Au₂Cl₃ (space group Fdd2)
functional: HSE06
computed Eg^dir: 1.17 eV

Ge₂LaRu (space group Pnma), recoil-free γ-ray resonance absorption by ruthenium-99
functional: r2SCAN
δ(Ru) relative to metallic Ru: -0.45 mm/s
Ru Mössbauer quadrupole coupling constant e²qQ: -0.34 mm/s
electric field gradient Vzz at Ru: -4.37 ×10²¹ V/m²
Ru-site field-gradient asymmetry parameter: 0.19

C₄H₁₆N₁₀O₆Se (space group P1̄)
functional: r2SCAN+rVV10
E_hull: 175 meV per atom
cohesive energy Ec: 4.12 eV per atom
D_calc: 1.92 g/cc

Sc4RhAg (space group F-43m)
functional: r2SCAN
mean net atomic charge of Sc from Bader analysis: 1.22 e
mean net atomic charge of Rh from Bader analysis: -2.76 e
mean net atomic charge of Ag from Bader analysis: -1.77 e